According to a mean-field microkinetic model on rev-vdW-DF2 (worse than guessing on published processes), thermal atomic layer deposition of Ni on Ni(111) from NiCl2 and Si2H6, with NiCl2 dosed first (doses: 10 Pa for 2 s then 100 Pa for 10 s, with 5 s purges) (remark: this model missed its lab check; growth may be false or begin too cold, as the functionals may put it too far downhill; some by-products' volatility is assumed; rests on which adsorbates are assumed to crowd each other; the precursor would condense; the film may be impure) has a T_max of the ALD window (temperature scan from 50 to 400 °C) of 400 °C.